Calculated properties

crystal & system & functional & remark & local magnetic moment on the Cr atom in charge state +3, within its PAW sphere [Bohr magnetons] & local magnetic moment on the Cr atom in charge state +2, within its PAW sphere [Bohr magnetons] & local magnetic moment on the Cr atom in charge state +1, within its PAW sphere [Bohr magnetons] \\
\hline
anosovite-type Ta$_3$N$_5$ & interstitial Cr (Cr$_{i}$) & r²SCAN & a lower state may be missing & 2.60 & 3.16 & 2.70 \\